{"formula": "product complex for the gas-phase ligand-exchange reaction RuHCl3 + SiH4 → RuH2Cl2 + SiH3Cl", "case": "singlet", "xc": "ωB97X-D3(BJ)", "d(Ru–Cl) for the bond broken by the reaction [Å]": 3.70, "Mayer bond order of the Ru–Cl bond broken in the reaction": 0.04, "d(Si–H) for the bond broken by the reaction [Å]": 2.72, "Mayer bond order of the Si–H bond broken in the reaction": 0.00, "Ru–H separation for the bond created by the reaction [Å]": 1.58, "Ru-H MBO (bond formed on reaction)": 0.61}